DFT results

DFT-r2SCAN gives Pd2LiCd5 (space group Cmmm, #65) a ρ of 9.096 g/cm^3, an avg. NN distance rNN of 2.890 Å, a length of lattice vector a of 5.996 Å, a b-axis lattice constant of 7.883 Å, a lattice constant c of 6.040 Å and an average Li-site bond length (12 nearest neighbors) of 2.923 Å.
DFT (LDA) gives Rb2TeCl6 (space group I4/m, #87) a stiffness matrix element C44 of 11.22 GPa, a highest zone-center phonon frequency of the computed cell of 295.0 cm-1, a νH of 0.314, a longitudinal acoustic velocity (polycrystalline average) of 3.149 km s⁻¹, a transverse acoustic velocity vT in polycrystalline form of 1.639 km s⁻¹ and a Debye temperature (elastic) of 181.9 K.
DFT-PBEsol gives Ca2TaN3 (space group C2/c, #15) a lowest zone-center optical phonon frequency (negative if imaginary) of 107.6 cm-1, a mean electronic dielectric constant ε∞ of 6.473 and a n∞ (orientational average) of 2.544.
MACE-MPA-0 (machine-learned potential) gives Hg4CdSe4Te (space group Imm2, #44) a bulk modulus B of 39 GPa.
DFT-r2SCAN gives HfTa3P2 (space group I4mm, #107) an electronic density of states near the Fermi level (within about 0.2 eV) of 0.502 states/eV per atom, an intraband plasma frequency ωp (isotropic average) of 4.544 eV, an in-plane Drude plasma frequency of 4.512 eV, a ħω_p,c of 4.608 eV, a ρ0λ averaged over transport directions of 12.87 10⁻¹⁶ Ω m² and a ρ0λ within the basal plane of 13.22 10⁻¹⁶ Ω m².
DFT-r2SCAN gives Zr8Pt2AgAu (space group I4/mmm, #139) ((100) in-plane biaxial strain of -2.4%, no out-of-plane cell relaxation) a lowest zone-center optical phonon frequency (negative if imaginary) of 46.72 cm-1.
DFT-r2SCAN gives Pb3Ge4 (space group R-3m, #166) (with the lattice vectors of Sn3Ge4) an avg. NN distance rNN of 2.541 Å and an average Pb-site bond length (4 nearest neighbors) of 2.689 Å.
DFT-HSE06 predicts that HgPbS2 (space group P-4m2, #115) (P = 0.5 GPa) has a calculated Eg (direct) of 1.645 eV.
rSCAN gives HfZrCS (space group P-6m2, #187) a V/N of 15.1 Å³ per atom.
TM gives MgZrTeO6 (space group P312) (+1% biaxial strain in the (11-20) plane) a ΔE vs. the undeformed cell of 1.138 meV per atom and a mean in-plane normal stress in the tension-positive convention of 1.777 GPa.
DFT-r2SCAN gives TiMo2Cu (space group F-43m, #216) an electronic density of states near the Fermi level (within about 0.2 eV) of 1.103 states/eV per atom, a mean Fermi velocity ⟨vF⟩ of 2.595 10⁵ m/s, an intraband plasma frequency ωp (isotropic average) of 4.648 eV and a ρ0λ averaged over transport directions of 7.473 10⁻¹⁶ Ω m².
DFT-PBEsol gives InGa2AlAs4 (space group Pmm2, #25) (+1.6% (001) biaxial strain) a ΔE vs. the undeformed cell of 3.702 meV per atom and a mean in-plane normal stress in the tension-positive convention of 1.516 GPa.
optB86b-vdW gives lime (CaO) (under +1.5% shear between [110] and [001]) a ΔE vs. the undeformed cell of 0.727 meV per atom and a shear stress component of 1.129 GPa.
DFT-PBEsol predicts that In2Al3N3P2 (space group R3m, #160) has a Debye temperature (elastic) of 422.6 K.
DFT-r2SCAN predicts that Ni5Ge (space group C2/m, #12) has a net magnetization of 0.30 μ_B/atom.
WC gives Sr4CaS5 (space group I4/mmm) (remark: doubtful: it includes the strain energy of another functional's geometry) a ΔEf of -2.21 eV/atom.
PET-OMAD-S (machine-learned potential) predicts that La4Hg3Ga (space group R-3m, #166) has a stiffness matrix element C11 of 79.34 GPa, a stiffness matrix element C12 of 50.53 GPa, a stiffness matrix element C13 of 40.78 GPa, a stiffness matrix element C33 of 90.02 GPa and a stiffness matrix element C44 of 5.33 GPa.
r²SCAN+rVV10 gives Sn3Se4Te2 (space group P-3m1, #164) a lowest zone-center optical phonon frequency (negative if imaginary) of 16.99 cm-1.
DFT-r2SCAN predicts that Be2Al2Si2P5N (space group P1, #1) (under uniaxial strain of -3.6% in the [100] direction, other dimensions fixed) has an avg. NN distance rNN of 2.016 Å, a shortest N–neighbor distance in the first coordination shell of 1.825 Å and a longest N bond length in the first coordination shell of 1.992 Å.
HISS predicts that AlLaNi2As2 (space group P-3m1, #164) has an electronic density of states near the Fermi level (within about 0.2 eV) of 0.065 states/eV per atom.
SevenNet-0 (machine-learned potential) predicts that GaSnO2 (space group R-3m, #166) has a bulk modulus B of 110 GPa.
DFT-PBEsol predicts that ScVO4 (space group P2/c, #13) (P = 3 GPa) has a static relative permittivity of 29.3.
DFT (LDA) predicts that F (space group R-3m) (remark: doubtful: the pseudopotential, basis or grid may have caused an error) has a V/N of 11.1 Å³ per atom.
DFT-HSE06 gives half-Heusler CuMgBi an electronic density of states near the Fermi level (within about 0.2 eV) of 0.144 states/eV per atom.
HSE06+D3(BJ) gives VCdBr4 (space group C2/m, #12) (remark: without LO-TO splitting) a maximum zone-center phonon frequency (no LO-TO splitting) of 240 cm-1.
DFT-PBEsol gives InAl3N2Sb2 (space group Cm, #8) a ΔEf of -0.31 eV/atom.
SCAN0 gives Na2SiS3 (space group Cmc21, #36) a calculated band gap of 5.12 eV.
DFT-r2SCAN predicts that CuAg2SbTe4 (space group Cmmm, #65) has a ΔEf of -0.03 eV/atom.
DFT-r2SCAN gives SrFI (space group P4/nmm) a static relative permittivity of 6.9.
DD-r²SCANH predicts that ScGaN2 (space group P3m1) (-4.5% uniaxial strain along [1-100], other dimensions held) has a calculated Eg (direct) of 3.900 eV.
DFT-r2SCAN gives Cs3KRb2Au3Cl3 (space group Cm, #8) a highest zone-center phonon frequency of the computed cell of 119.6 cm-1 and a mixing enthalpy with respect to R3m CsRbAuCl and R3m CsKAuCl of 0.836 meV per atom.
DFT-r2SCAN gives ordered Sn0.2Si0.8 (space group C2/m, #12) a G_VRH of 56.55 GPa, an E_Hill of 137.9 GPa, a νH of 0.219, an empirically estimated Vickers hardness of 8.539 GPa and a longitudinal acoustic velocity (polycrystalline average) of 6.813 km s⁻¹.